First-principles data

Crystal & Space group & System & Theory & Remark & Result & lab value \\
\hline
C$_{46}$H$_{26}$Br$_{6}$N$_{8}$O$_{12}$ & P$\bar{1}$, no. 2 & under 3 GPa & SevenNet-l3i5+D3(BJ) (machine-learned potential) & without LO-TO splitting & highest-frequency Γ mode without LO–TO splitting 3354 cm-1 & - \\
NbAlPb$_{2}$O$_{6}$ & Fm$\bar{3}$m, no. 225 & - & MS0 & - & hole effective mass m$_{h}$* harmonically averaged over directions 0.433 m_e & - \\
Co$_{4}$Mg$_{4}$CaSr$_{2}$BaGe$_{8}$ & I4/mmm, no. 139 & - & MACE-MPA-0 (machine-learned potential) & - & volume 20.9 A^3/atom & - \\
Li2InMnSe4 & P2/m & - & PET-OMat-S (machine-learned potential) & without LO-TO splitting & highest-frequency Γ mode without LO–TO splitting 267 cm-1 & - \\
Ti$_{3}$S$_{3}$Se$_{2}$Te & P3m1, no. 156 & - & optB88-vdW & - & density of states within about 0.2 eV of the Fermi energy 0.312 states/eV per atom & - \\
Al$_{4}$CuIr$_{3}$ & I4/mmm, no. 139 & I4/mmm-ordered, unlike-pair fraction 50% & OFR2 & - & density of states within about 0.4 eV of the Fermi energy 0.257 states/eV per atom & - \\
ZrHfS$_{2}$Se$_{2}$ & Pm, no. 6 & - & r2SCAN & - & theoretical bandgap 0.93 eV & - \\
RbSbV2O6 & I-42m & at 6 GPa & r2SCAN & - & volume 11.1 A^3/atom & - \\
PdIn5 & P4/mmm & - & LDA & - & volume 24.0 A^3/atom & - \\
CdBr2 & - & sheet & BLYP & - & theoretical bandgap 2.94 eV & - \\
RuPd8 & I4/mmm & - & PET-OMat-S (machine-learned potential) & - & c$_{44}$ 75.99 GPa; Voigt-Reuss-Hill Poisson ratio ν$_{VRH}$ 0.340; aggregate compressional wave velocity V$_{P}$ 4.379 km/s; polycrystalline transverse sound velocity 2.157 km/s; Debye temperature derived from elastic moduli 291.4 K & - \\
Cd$_{3}$STe$_{2}$ & Imm2, no. 44 & (001) in-plane biaxial strain of -2% & SOGGA & - & ΔE vs. the undeformed cell 3.571 meV/atom; average in-plane stress (σ$_{xx}$ + σ$_{yy}$)/2 (tensile > 0) -0.884 GPa & - \\
ordered ZrI$_{2.5}$Cl$_{0.5}$ & Amm2, no. 38 & - & PET-OMat-S+D3(BJ) (machine-learned potential) & - & volume 35.4 A^3/atom & - \\
ordered Mo$_{0.5}$W$_{0.5}$N & P$\bar{6}$m2, no. 187 & under 5 GPa & r²SCAN-L & - & density of states within about 0.4 eV of the Fermi energy 0.568 states/eV per atom & - \\
AuRhMg$_{4}$ & Cmmm, no. 65 & - & SCAN & - & volume 17.3 A^3/atom & - \\
YbSb2O4I & P4/mmm & - & r2SCAN & - & bulk modulus B 60 GPa & - \\
NiGeO$_{3}$ & R$\bar{3}$, no. 148 & - & HSE06 & doubtful: two programs disagree under PBEsol & theoretical bandgap 4.81 eV & - \\
TiZrSnBaO$_{6}$ & P4mm, no. 99 & (001) in-plane biaxial strain of -0.75% & PBEsol & - & volume 13.7 A^3/atom & - \\
IrZnF$_{6}$ & P$\bar{3}$1c, no. 163 & - & r2SCAN & - & c$_{44}$ 31.74 GPa; highest spin magnetic moment among all atomic sites 0.602 μB; Voigt-Reuss-Hill Poisson ratio ν$_{VRH}$ 0.303; aggregate compressional wave velocity V$_{P}$ 3.512 km/s; polycrystalline transverse sound velocity 1.867 km/s; Debye temperature derived from elastic moduli 269.4 K & - \\
Cd5ZnSSe5 & P3m1 & -2% biaxial strain in the (0001) plane & PBEsol & - & hole effective mass m$_{h}$* harmonically averaged over directions 0.169 m_e; ΔE vs. the undeformed cell 6.054 meV/atom; average in-plane stress (σ$_{xx}$ + σ$_{yy}$)/2 (tensile > 0) -1.759 GPa & - \\
K2Mg2SbBi & P4mm & - & PET-OMAD-S (machine-learned potential) & - & bulk modulus B 21 GPa & - \\
skippenite (Bi$_{2}$Se$_{2}$Te) & R$\bar{3}$m, no. 166 & under biaxial strain of +4.5% in the (11$\bar{2}$0) plane, other dimensions fixed & vdW-DF-cx & - & m$_{e}$* 0.15 m_e & - \\
As$_{2}$TeSeBr$_{2}$ & Pm, no. 6 & - & rVV10 & - & bulk modulus B 26 GPa & - \\
Ti4FeAu3 & P4/mmm & - & EAM (force field) & - & volume 17.0 A^3/atom & - \\
Ga$_{2}$In$_{3}$As$_{3}$Sb$_{2}$ & I$\bar{4}$m2, no. 119 & uniaxial strain ∥ [100]: -0.8% & TM & - & volume 28.1 A^3/atom & - \\
GaCd$_{2}$AgSe$_{4}$ & Cm, no. 8 & - & r2SCAN & - & a-axis length 15.44 angstrom; b lattice parameter 4.196 angstrom; unit-cell parameter c 7.409 angstrom; mass density 5.532 g/cc; mean nearest-neighbor separation 2.512 angstrom; cell angle beta (conventional cell) 116.1 degrees & GaCd2AgSe4 (orthorhombic wurtzite superstructure): density 5.763 g/cm³ (calculated from lattice parameters) \\
UN$_{2}$O$_{4}$Br$_{4}$ & P$\bar{1}$, no. 2 & - & PET-OMat-S+D3(BJ) (machine-learned potential) & - & volume 22.9 A^3/atom & - \\
Cd$_{6}$S$_{2}$SeTe$_{3}$ & Cm, no. 8 & (001) in-plane biaxial strain of -1% & r2SCAN & - & hole effective mass m$_{h}$* harmonically averaged over directions 0.235 m_e; ΔE vs. the undeformed cell 1.180 meV/atom; average in-plane stress (σ$_{xx}$ + σ$_{yy}$)/2 (tensile > 0) -0.539 GPa & - \\
C$_{9}$F$_{5}$N & P$\bar{1}$, no. 2 & - & HSE06+D3 & - & theoretical smallest direct gap 3.832 eV & - \\
niobium pentoxide & C2/m, no. 12 & [001]–[010] shear strain: +3% & PET-MAD-S 1.6+D3(BJ) (machine-learned potential) & doubtful: it relaxed to a cell whose proportions differ from the given one's by over 8% & ΔE vs. the undeformed cell 0.843 meV/atom; shearing stress (τ) 0.526 GPa & - \\
LuFeSi & Pnma & - & r2SCAN & - & Debye temperature derived from elastic moduli 353.6 K & - \\
SnPbCd2Br4I4 & P-1 & +2.25% biaxial strain in the (100) plane, other dimensions held & r²SCAN+rVV10+SOC & - & hole effective mass m$_{h}$* harmonically averaged over directions 1.258 m_e & - \\